Formula  Method  Remark  Migration barrier of the pair of substitutional In and a vacancy on Ir sites [eV]
volume diffusion of indium in iridium  RPBE  the same calculation in r2SCAN missed its lab check  2.46